Calculated properties

Calculations on Rh on Al's site at the 1/2⟨110⟩ edge dislocation in Al [Fm-3m] (Burgers vector 1/2⟨110⟩, line along ⟨112⟩, glide plane (111), one defect per 9.8 Å of line) with r2SCAN on PBEsol geometries (remark: this method missed its lab check) yield an E$_{b}$ to the dislocation, positive if attractive of 0.24 eV.

Calculations on iron interstitial at the Lomer edge dislocation in elemental silicon [Fd$\bar{3}$m] (Burgers vector 1/2⟨110⟩, line along ⟨110⟩, glide plane (001), core structure: 5/7 ring, one defect per 15.4 Å of line) with HSE06 on r2SCAN geometries (remark: the same calculation in r2SCAN missed its lab check; the crystal between the cell's cores is strongly sheared) yield a defect–dislocation interaction energy, attraction counted as positive, Fermi energy 0.23 eV above the valence band edge of 0.20 eV and a defect–dislocation interaction energy, attraction counted as positive, Fermi energy 0.93 eV above the valence band edge of 0.16 eV.

Calculations on Mg replacing Al at a mixed edge–screw threading dislocation with an a+c Burgers vector in aluminium nitride [P6$_{3}$mc] (Burgers vector b = 1/3⟨11-23⟩, ξ ∥ [0001], glide plane (1$\bar{1}$00), most stable core structure found, defect spacing of 10.0 Å along the dislocation line) with r2SCAN (remark: this method missed its lab check in Si; may not be converged with the cell's size) yield a defect–dislocation interaction energy, attraction counted as positive, Fermi energy 0.9 eV above the valence band edge of 2.12 eV and a defect–dislocation interaction energy, attraction counted as positive, Fermi energy 3.58 eV above the valence band edge of 1.25 eV.

With HSE06 on r2SCAN geometries, we obtain for interstitial H at the C core of the basal 90° Shockley partial in SiC [P63mc] (4H polytype, Burgers vector 1/3⟨1-100⟩, line along ⟨11-20⟩, glide plane (0001), core structure: glide set, with the double-period reconstruction, one defect per 12.3 Å of line) (remark: the same calculation in r2SCAN missed its lab check in Si) a defect–dislocation interaction energy, attraction counted as positive, Fermi energy 0.49 eV above the valence band edge of 1.31 eV and a defect–dislocation interaction energy, attraction counted as positive, Fermi energy 2.91 eV above the valence band edge of 1.69 eV.